DFT results

LDA gives cubic NaNbO3 a calculated VBM–CBM gap of 1.61 eV. Measurements on NaNbO3 (Pm-3m) find an optical gap of 3.29 eV (cubic, powder, polymerised gel synthesis, UV-visible absorption).
HSE predicts that Cs3Ag3Bi2 in P-6m2 has a calculated VBM–CBM gap of 0.00 eV.
GGA-PBE predicts that FeNi5 in P-3m1 (at 6 GPa) has a calculated VBM–CBM gap of 0.00 eV.
HSE06@PBE predicts that CaCO3 in Pnma ((001) biaxial strain, ε = +0.8%) has a calculated VBM–CBM gap of 7.04 eV.
GGA-PBEsol predicts that SnGeSi2O8 in Imm2 ((100) biaxial strain, ε = -1.2%) has a calculated VBM–CBM gap of 2.75 eV.
LDA predicts that Bi2Te in P4/nmm (keeping the Sb2Te lattice) has a calculated VBM–CBM gap of 0.00 eV.
r2SCAN0 predicts that La2PbZrO6 in R-3 has a calculated VBM–CBM gap of 4.37 eV.
GGA-PBEsol predicts that SnSiO4 in Pmn21 has a calculated VBM–CBM gap of 1.98 eV.
PBE0 predicts that SnSiGe2 in P-4m2 has a calculated VBM–CBM gap of 1.10 eV.
PBE0@PBE predicts that Ge2As2Te5 in P-3m1 (+2% uniaxial strain along [11-20]) (remark: doubtful: the step to a band edge, which was taken from another method's bands, may not hold here) has a calculated VBM–CBM gap of 0.91 eV.
r2SCAN+D3(BJ) predicts that InGa3Al2N6 in P3m1 ((0001) biaxial strain, ε = +2.25%) has a calculated VBM–CBM gap of 1.48 eV.
GGA-PBEsol predicts that CaOsS3 in I4/mcm has a calculated VBM–CBM gap of 0.00 eV.